At the r2SCAN level, orthorhombic V3Ir5 in Cmmm, orthorhombic shows a shear modulus G of 177 GPa, a modulus of elasticity of 447 GPa, a Poisson coefficient of 0.26, a D_calc of 16.7 g/cm3, an incompressibility K of 311 GPa and an elastic anisotropy index Aᵁ of 0.53.
At the r2SCAN level, triclinic Cu3(SeO3)2Cl2 in P-1, triclinic shows a ΔEf of -0.8 eV/atom.
According to r2SCAN, orthorhombic YRhIn2 in Cmcm, orthorhombic has a ρ × λ (worst axis) of 16.6 ×10⁻¹⁶ Ω m².
At the r2SCAN level, monoclinic AgZnSn in C2/m, monoclinic shows an EFG Vzz (Ag) of -4.50 ×10²¹ V/m², a quadrupole asymmetry parameter for silver of 0.99, an EFG Vzz (Zn) of 1.02 ×10²¹ V/m², a quadrupole asymmetry parameter for zinc of 0.53, a magnitude of CQ(Zn) of 3.00 MHz and a highest Zn NQR frequency of 0.858 MHz.